Calculated properties

With LAK, we obtain for RhMoAl2 [P4/mmm] an average DOS within approximately ±0.2 eV of the Fermi level of 0.540 states/eV per atom and a mean Fermi velocity ⟨vF⟩ of 6.069 10⁵ m/s.

With revPBE, we obtain for hexagonal ZrWC2 [P-6m2, hexagonal] (under biaxial strain of +2% in the (0001) plane) an average DOS within approximately ±0.2 eV of the Fermi level of 0.663 states/eV per atom, a mean Fermi velocity ⟨vF⟩ of 2.849 10⁵ m/s, an elastic strain energy of 15.85 meV per atom and an average in-plane normal stress (+ tensile, − compressive) of 10.55 GPa.

With GGA-PBE, we obtain for cubic Zr6NiZn [Pm-3, cubic] an average DOS within approximately ±0.2 eV of the Fermi level of 1.286 states/eV per atom.

With RPBE, we obtain for gamma-TiH [P42/mmc] (at 10 GPa) an average DOS within approximately ±0.2 eV of the Fermi level of 0.525 states/eV per atom and a mean Fermi velocity ⟨vF⟩ of 2.738 10⁵ m/s.

With LDA, we obtain for fluorite-type Al2Cu [Fm-3m] an average DOS within approximately ±0.2 eV of the Fermi level of 0.271 states/eV per atom and a mean Fermi velocity ⟨vF⟩ of 11.58 10⁵ m/s.

Calculations on tetragonal LaFe2Ge2 [I4/mmm, tetragonal] (in the LaFe2Si2 lattice) with RPBE yield an average DOS within approximately ±0.2 eV of the Fermi level of 0.825 states/eV per atom.

With GGA-PBE, we obtain for trigonal Cr3Ta3C4 [P-3m1, trigonal] (at 5 gigapascals) an average DOS within approximately ±0.2 eV of the Fermi level of 0.738 states/eV per atom, a DOS spin polarization near EF of 7.59 % and a maximum site-projected spin moment of 0.826 μB.

With GGA-PBEsol, we obtain for tetragonal BaCo2As2 [I4/mmm, tetragonal] (under biaxial strain of +4.5% in the (001) plane) an average DOS within approximately ±0.2 eV of the Fermi level of 0.688 states/eV per atom, a DOS spin polarization near EF of 24.45 %, a maximum site-projected spin moment of 0.535 μB, an elastic strain energy of 9.747 meV per atom and an average in-plane normal stress (+ tensile, − compressive) of 2.487 GPa.

With revPBE, we obtain for monoclinic IrPdGeSi [Pm, monoclinic] (under biaxial strain of +2.4% in the (100) plane) an average DOS within approximately ±0.2 eV of the Fermi level of 0.164 states/eV per atom.

Calculations on orthorhombic Ti2TaNbRu4 [Pmmm, orthorhombic] with r²SCAN yield an average DOS within approximately ±0.2 eV of the Fermi level of 0.687 states/eV per atom.

With GGA-PBEsol, we obtain for orthorhombic ScTaIn2As2 [F222, orthorhombic] an average DOS within approximately ±0.2 eV of the Fermi level of 0.467 states/eV per atom.

With AM05, we obtain for hexagonal TaP (tantalum phosphide) [P-6m2, hexagonal] an average DOS within approximately ±0.2 eV of the Fermi level of 0.144 states/eV per atom.

Calculations on hexagonal Pd2Si (palladium silicide) [P6_3/mmc, hexagonal] with vdW-DF-cx yield an average DOS within approximately ±0.2 eV of the Fermi level of 0.458 states/eV per atom.

Calculations on Ag3As [Pmm2] (+2% biaxial strain in the (001) plane) with SCAN yield an average DOS within approximately ±0.2 eV of the Fermi level of 0.303 states/eV per atom and a mean Fermi velocity ⟨vF⟩ of 7.405 10⁵ m/s.

Calculations on rock-salt YAs [Fm-3m] with WC yield an average DOS within approximately ±0.2 eV of the Fermi level of 0.116 states/eV per atom.

With GGA-PBEsol, we obtain for cubic Ti3Sb an average DOS within approximately ±0.2 eV of the Fermi level of 1.709 states/eV per atom.